Crystal, Symmetry, Method, Electronic contribution to the dielectric constant from r2SCAN
As1 K3, P63/mmc, DFT-r2SCAN, 6.21